When In7AlAs6Sb2 (Pm) is calculated with DFT-LDA, the calculated electronic gap between occupied and empty levels is 0.000 eV.